Computed values

Calculations on Yb2OS2 (P21/c) with PBEsol yield a cell volume per atom of 17.7 Å^3/atom.
With HSE06, we obtain for a (112̄0)-oriented BiIr₂O₆ surface (No. 162) (10.6 Å film) (remark: not the ground state) a net magnetic moment μ of 0.22 μ_B/atom.
With r2SCAN, we obtain for Pb₄SeS₃ (No. 65) a shear modulus (VRH average) of 31.44 GPa, a Hill-averaged Young's modulus of 79.50 GPa, a polycrystalline Poisson's ratio ν (Hill average) of 0.264, an aggregate compressional wave velocity V_P of 3.590 km/s, a transverse elastic wave velocity in the polycrystal of 2.032 km/s and a Debye temperature from elastic constants of 223.2 K.
Calculations on a (100)-oriented AuY₂Si₂ surface (No. 127) (13.6 Å film) with BLYP (remark: doubtful: it includes the strain energy of another functional's geometry) yield a surface energy per unit area of 0.84 J m⁻².